Simulation summary

r2SCAN+D3(BJ) predicts that CdBe2Ge2 (No. 129) (remark: doubtful) has a density of states within about 0.2 eV of the Fermi energy of 0.161 states/eV per atom.